| Crystal | Case | Theory | Remark | Result |
|---|---|---|---|---|
| F-terminated Si<sub>0.5</sub>Ge<sub>0.5</sub>(100)-(2×1) surface with one F per dimer atom | etch step (*Ge)2(*SiF)GeF + HF(g) → (*Ge)(*SiF)GeF2 + *GeH (HF breaking the Ge-Ge back bond), 1.22 nm^2 surface supercell | r2SCAN+rVV10 | one random arrangement of the alloy | ZPE correction to E<sub>a</sub> (from the adsorbed state) -0.13 eV; ΔZPE‡ (separated reactants → TS) -0.05 eV; ΔZPE of adsorption before reaction 0.07 eV; zero-point energy correction to the reaction energy, from separated reactants to product 0.00 eV |
| α-cristobalite SiO<sub>2</sub>(101) with surface densities of 2.4 × 10^14 cm⁻² OSiMe3 and 2.4 × 10^14 cm⁻² OH | etch step (*O)Si(CH3)3 + COF2(g) → (*O)SiF(CH3)2 + CH3(COF)(g) (COF2 replacing CH3), 1.63 nm^2 surface supercell | r2SCAN+rVV10 | the saddle may be that of another motion | ZPE correction to E<sub>a</sub> (from the adsorbed state) 0.00 eV; ΔZPE‡ (separated reactants → TS) 0.02 eV |
| (110)-oriented silicon in which every top surface atom carries one F atom | etch step (*Si)(*SiF)2SiF + H2O(g) + H2O(g) → (*Si)(*SiF)2Si(OH) + HF(g) + H2O(g) (H2O replacing F, with a second H2O as the proton's relay), supercell cross-section 1.25 nm² | r2SCAN+rVV10 | - | barrier ZPE correction (referenced to the adsorbed initial state) -0.06 eV; zero-point correction to the barrier measured from the separated reactants 0.15 eV; zero-point energy correction to the co-adsorption energy of the two reactant molecules 0.21 eV; ΔZPE of reaction (isolated reactants to isolated products) -0.01 eV |